DFT results

compound	case	functional	result
gaseous SiCl3(NSi2H6)⁻	doublet, anion of: trichloro(disilylamino)silane	ωB97X-D3(BJ)	maximum Hirshfeld spin population on a single Cl atom 0.18; Hirshfeld spin population on the disilylamido ligand 0.05
gaseous CoCl2(OH2)	name: aquadichlorocobalt	ωB97X-D3(BJ)	maximum Hirshfeld spin population on a single Cl atom 0.12; Hirshfeld spin population on the aqua ligand 0.05
gaseous HfCl4(OMe2)⁺	doublet, cation of: tetrachloro(dimethyl ether)hafnium	ωB97X-D3(BJ)	maximum Hirshfeld spin population on a single Cl atom 0.53; Hirshfeld spin population on the dimethyl ether ligand 0.00
gaseous SnCl3(OCH2CF3)⁻	doublet, anion of: trichloro(2,2,2-trifluoroethoxo)tin	ωB97X-D3(BJ)	maximum Hirshfeld spin population on a single Cl atom 0.22; Hirshfeld spin population on the 2,2,2-trifluoroethoxo ligand 0.03
gaseous WCl5(NCMe)	name: (acetonitrile)pentachlorotungsten	ωB97X-D3(BJ)	maximum Hirshfeld spin population on a single Cl atom 0.08; Hirshfeld spin population on the acetonitrile ligand 0.03
gaseous TaCl4(OPh)⁺	doublet, cation of: tetrachloro(phenoxo)tantalum	ωB97X-D3(BJ)	maximum Hirshfeld spin population on a single Cl atom 0.01; Hirshfeld spin population on the phenoxo ligand 0.97
gaseous WCl5(OiPr)⁻	doublet, anion of: pentachloro(isopropoxo)tungsten	ωB97X-D3(BJ)	maximum Hirshfeld spin population on a single Cl atom 0.06; Hirshfeld spin on the isopropoxo ligand -0.02
gaseous MoCl5(NMe3)⁻	triplet, anion of: pentachloro(trimethylamine)molybdenum	ωB97X-D3(BJ)	maximum Hirshfeld spin population on a single Cl atom 0.12; Hirshfeld spin population on the trimethylamine ligand 0.04
gaseous MoCl4(NCMe)	name: (acetonitrile)tetrachloromolybdenum	ωB97X-D3(BJ)	maximum Hirshfeld spin population on a single Cl atom 0.15; Hirshfeld spin population on the acetonitrile ligand 0.05
gaseous SiCl3I⁺	doublet, cation of: trichloroiodosilane	ωB97X-D3(BJ)	maximum Hirshfeld spin population on a single Cl atom 0.07; integrated spin density on the I atom (Hirshfeld partitioning) 0.92
gaseous WH2Cl4⁻	doublet, anion of: tetrachlorodihydridotungsten	ωB97X-D3(BJ)	maximum Hirshfeld spin population on a single Cl atom 0.09
gaseous HfCl4(OH2)⁺	doublet, cation of: aquatetrachlorohafnium	ωB97X-D3(BJ)	maximum Hirshfeld spin population on a single Cl atom 0.52; Hirshfeld spin population on the aqua ligand 0.0